First-principles data

Within HISS, F_O in amorphous In-Ga-Zn-O (In:Ga:Zn = 3:2:1) (O site originally coordinated by two Ga at 1.88 and 1.89 Å and two In at 2.25 and 2.29 Å) (remark: a learned potential made the glass; not checked against measurements; one site in one model) is found to have a reaction energy ΔE for V_O (charge 0) + ½F2 → filled site (charge +1) with EF at the conduction band minimum (negative if favourable) of -4.31 eV and a reaction energy ΔE for V_O (charge +2) + ½F2 → filled site (charge +1) with EF at the conduction band minimum (negative if favourable) of -5.51 eV.
N_O in amorphous In-Ga-Zn-O (In:Ga:Zn = 1:4:1) (site-averaged) was studied in HSE06 (relaxed in HSE06) (remark: a learned potential made the glass; not checked against measurements, and a related check on crystals missed), where its reaction energy ΔE for V_O (charge 0) + ½N2 → filled site (charge -1) with EF at the conduction band minimum (negative if favourable) equals -0.22 eV and its reaction energy ΔE for V_O (charge +2) + ½N2 → filled site (charge -1) with EF at the conduction band minimum (negative if favourable) equals -0.86 eV.
Within DD-PBE0, N_O in amorphous In-Ga-Zn-O (In:Ga:Zn = 2:1:2) (O site, d(Ga–O) = 1.78, 1.91 Å and d(In–O) = 2.15 Å in the defect-free cell) (remark: a learned potential made the glass; not checked against measurements, and a related check on crystals missed; one site in one model) is found to have a reaction energy ΔE for V_O (charge 0) + ½N2 → filled site (charge -1) with EF at the conduction band minimum (negative if favourable) of 0.95 eV and a reaction energy ΔE for V_O (charge +2) + ½N2 → filled site (charge -1) with EF at the conduction band minimum (negative if favourable) of 0.62 eV.
Within HSE06 (relaxed in HSE06), Cl_O in amorphous In-Ga-Zn-O (In:Ga:Zn = 1:3:2) (O site, d(Ga–O) = 1.84, 1.85 Å and d(Zn–O) = 1.99 Å in the defect-free cell) (remark: a learned potential made the glass; not checked against measurements; one site in one model) is found to have a reaction energy ΔE for V_O (charge 0) + ½Cl2 → filled site (charge +1) with EF at the conduction band minimum (negative if favourable) of -1.19 eV and a reaction energy ΔE for V_O (charge +2) + ½Cl2 → filled site (charge +1) with EF at the conduction band minimum (negative if favourable) of -2.24 eV.